Computed values

| Formula | Symmetry | Case | Functional | Result |
|---|---|---|---|---|
| ordered ZnS₀.₅Te₀.₅ | P4̄m2, #115 | - | DFT-LDA | calculated minimum direct band gap 0.855 eV |
| ordered Ge₀.₇₅Si₀.₂₅ | P3m1, #156 | -4.5% equibiaxial strain in (0001) | PET-OMat-S+D3(BJ) (machine-learned potential) | atomic volume 20.5 Å³/atom |
| ordered Cs₀.₇₅Rb₀.₂₅Cl | Pm3̄m, #221 | - | DFT (PBEsol) | compression modulus 15 GPa |
| InPtLi₂ | F4̄3m, #216 | - | DFT (PBEsol) | atomic volume 15.6 Å³/atom |